Calculated properties

With SCAN, we obtain for potassium incorporated on the barium sublattice in BaGeO<sub>6</sub>SrZr [F-43m, #216] (1 in every 4 substituted) (remark: doubtful: it includes the strain energy of another functional's geometry) a substitution energy E<sub>sub</sub> of 4.6 eV.

Calculations on a neutral lithium vacancy defect in LiCl (lithium chloride) [R-3m, #166] ((111)-oriented, in-plane biaxial strain of +1%, supercell size 32 atoms) with RPBE (remark: doubtful) yield a net magnetic moment of the simulation cell (spin only) of 0.000 μ_B and a largest atomic spin magnetic moment of 0.000 μ_B.